Computed values

AlAs [F-43m], slip by 1/6[11-2] on (111), in the glide set, with 10×10²⁰ free electrons per cm³; r2SCAN (remark: not checked against measurements); unstable stacking fault energy γ_usf with relaxation only normal to the slip plane 1321 mJ/m²; position of the unstable stacking fault as a fraction of the slip vector (normal relaxation only) 0.5; τ_max (relaxed only along the normal) 18.53 GPa; γ-surface energy at the full slip vector, atoms relaxed only perpendicular to the slip plane 55.0 mJ/m²
zinc monosulfide [F-43m], glide on (111) with slip vector 1/2[1-10], in the shuffle set; PBEsol on r²SCAN geometries (remark: not checked against measurements); unstable stacking fault energy γ_usf with relaxation only normal to the slip plane 937 mJ/m²
V [Im-3m], slip by 1/2[1-11] on (110), under 3% tensile strain along the plane's normal, counting the work against that constant stress; r2SCAN (remark: not checked against measurements); unstable stacking fault energy γ_usf with relaxation only normal to the slip plane 630 mJ/m²; position of the unstable stacking fault as a fraction of the slip vector (normal relaxation only) 0.5; τ_max (relaxed only along the normal) 7.47 GPa
Ru [P63/mmc], slip by 1/3[1-100] on (0001), under 3% compressive strain along the plane's normal, counting the work against that constant stress; LDA on r²SCAN geometries (remark: not checked against measurements); unstable stacking fault energy γ_usf with relaxation only normal to the slip plane 1311 mJ/m²; γ-surface energy at the full slip vector, atoms relaxed only perpendicular to the slip plane 849 mJ/m²
gallium(III) antimonide [F-43m], glide on (111) with slip vector 1/2[1-10], in the shuffle set, with 10×10²⁰ free electrons per cm³; PBEsol on r²SCAN geometries (remark: not checked against measurements); unstable stacking fault energy γ_usf with relaxation only normal to the slip plane 646 mJ/m²
InSb [F-43m], slip by 1/2[110] on (001), between atomic planes 1.64 Å apart; HSE06 on r²SCAN geometries (remark: not checked against measurements; the cell has little or no gap); unstable stacking fault energy γ_usf with relaxation only normal to the slip plane 1312 mJ/m²
elemental tantalum [Im-3m], glide on (110) with slip vector 1/2[1-11], under 2% tensile biaxial strain in the plane; LDA on r²SCAN geometries (remark: not checked against measurements); unstable stacking fault energy γ_usf with relaxation only normal to the slip plane 788 mJ/m²
gallium monophosphide [F-43m], glide on (111) with slip vector 1/6[11-2], in the glide set, under 3% compressive strain along the plane's normal, counting the work against that constant stress; HSE06 on r²SCAN geometries (remark: not checked against measurements); unstable stacking fault energy γ_usf with relaxation only normal to the slip plane 1594 mJ/m²; γ-surface energy at the full slip vector, atoms relaxed only perpendicular to the slip plane 54.2 mJ/m²
aluminium nitride [P63mc], glide on (11-22) with slip vector 1/3[-1-123], between atomic planes 1.01 Å apart; PBEsol on r²SCAN geometries (remark: not checked against measurements); unstable stacking fault energy γ_usf with relaxation only normal to the slip plane 3720 mJ/m²
TaIr3 [Pm-3m], glide on (111) with slip vector 1/2[1-10], between atomic planes 2.25 Å apart; RPBE on r²SCAN geometries (remark: not checked against measurements); unstable stacking fault energy γ_usf with in-plane relaxation also allowed 1311 mJ/m²
gallium mononitride [P63mc], glide on (0001) with slip vector 1/3[1-100], in the glide set, under 3% compressive strain along the plane's normal, counting the work against that constant stress; LDA on r²SCAN geometries (remark: not checked against measurements); unstable stacking fault energy γ_usf with relaxation only normal to the slip plane 2192 mJ/m²; γ-surface energy at the full slip vector, atoms relaxed only perpendicular to the slip plane 49.4 mJ/m²
zinc telluride [F-43m], glide on (111) with slip vector 1/2[1-10], in the shuffle set, with 2×10²⁰ free holes per cm³; r2SCAN (remark: not checked against measurements); unstable stacking fault energy γ_usf with in-plane relaxation also allowed 681 mJ/m²; u_max/u_slip on the γ-line, relaxed both normal to the plane and sideways 0.5
boron nitride [F-43m], glide on (111) with slip vector 1/6[11-2], in the glide set, under 3% tensile strain along the plane's normal, counting the work against that constant stress; HSE06 on r²SCAN geometries (remark: not checked against measurements); unstable stacking fault energy γ_usf with relaxation only normal to the slip plane 3520 mJ/m²; γ-surface energy at the full slip vector, atoms relaxed only perpendicular to the slip plane 113 mJ/m²
BeO [P63mc], slip by [0001] on (10-10), between atomic planes 1.55 Å apart; LDA on r²SCAN geometries (remark: not checked against measurements; a relaxation didn't converge; the crystal came apart on this path, so it's no barrier to slip); unstable stacking fault energy γ_usf with relaxation only normal to the slip plane 4232 mJ/m²
Cu3Ge [Pmmn], slip by [001] on (010), between atomic planes 2.08 Å apart, axes b < c < a; LDA on r²SCAN geometries (remark: not checked against measurements); unstable stacking fault energy γ_usf with relaxation only normal to the slip plane 977 mJ/m²
zinc monoselenide [F-43m], glide on (111) with slip vector 1/2[1-10], in the shuffle set, with 10×10²⁰ free electrons per cm³; LDA on r²SCAN geometries (remark: not checked against measurements); unstable stacking fault energy γ_usf with relaxation only normal to the slip plane 694 mJ/m²
AlIr [Pm-3m], slip on (110) with slip vector [001], under 3% tensile strain along the plane's normal, counting the work against that constant stress; PBEsol on r²SCAN geometries (remark: not checked against measurements); unstable stacking fault energy γ_usf with in-plane relaxation also allowed 486 mJ/m²
PdSi [Pnma], slip by [010] on (101), between atomic planes 1.55 Å apart, axes b < a < c; RPBE on r²SCAN geometries (remark: not checked against measurements); unstable stacking fault energy γ_usf with relaxation only normal to the slip plane 912 mJ/m²
titanium(III) nitride [Fm-3m], glide on (111) with slip vector 1/6[-1-12]; RPBE on r²SCAN geometries (remark: not checked against measurements); unstable stacking fault energy γ_usf with relaxation only normal to the slip plane 1452 mJ/m²; γ-surface energy at the full slip vector, atoms relaxed only perpendicular to the slip plane 950 mJ/m²
TiSi2 [Cmcm], slip by [10-1] on (010), between atomic planes 1.58 Å apart, axes a < c < b; LDA on r²SCAN geometries (remark: not checked against measurements); unstable stacking fault energy γ_usf with in-plane relaxation also allowed 1802 mJ/m²
indium monoarsenide [F-43m], glide on (111) with slip vector 1/2[1-10], in the shuffle set, with 2×10²⁰ free holes per cm³; r2SCAN (remark: not checked against measurements); unstable stacking fault energy γ_usf with relaxation only normal to the slip plane 866 mJ/m²; position of the unstable stacking fault as a fraction of the slip vector (normal relaxation only) 0.5; τ_max (relaxed only along the normal) 6.75 GPa
scandium trialuminide [Pm-3m], glide on (111) with slip vector 1/2[1-10], between atomic planes 2.36 Å apart; r2SCAN (remark: not checked against measurements); unstable stacking fault energy γ_usf with in-plane relaxation also allowed 731 mJ/m²; u_max/u_slip on the γ-line, relaxed both normal to the plane and sideways 0.76
Pd [Fm-3m], slip by 1/2[1-10] on (110); r2SCAN (remark: not checked against measurements); unstable stacking fault energy γ_usf with relaxation only normal to the slip plane 601 mJ/m²; position of the unstable stacking fault as a fraction of the slip vector (normal relaxation only) 0.5; τ_max (relaxed only along the normal) 7.66 GPa
nickel monoaluminide [Pm-3m], slip on (110) with slip vector [001], under 2% compressive biaxial strain in the plane; LDA on r²SCAN geometries (remark: not checked against measurements); unstable stacking fault energy γ_usf with relaxation only normal to the slip plane 1286 mJ/m²